Simulation summary

- H₂RbTl (P4/mmm, no. 123): vdW-DF-C09 lowest Γ-point phonon frequency excluding acoustic modes (imaginary reported as negative) -112.2 cm^-1
- BiSbSe₃, 2D sheet: HSE06 calculated bandgap energy 1.2 eV
- molybdenum trioxide (Pna2₁, no. 33), +2.25% shear strain between [001] and [010]: HSE06@PBE calculated bandgap energy 3.2 eV; vs measured: unstrained MoO3 (Pnma): band gap 2.9 eV (crystalline)
- Ta7NbC8 (C2/m), +2% biaxial strain in the (001) plane, other dimensions held: PBE average nearest-neighbor distance 2.254 Å, shortest Nb–X distance (X in the first shell) 2.273 Å, first-shell Nb bond distance (max.) 2.288 Å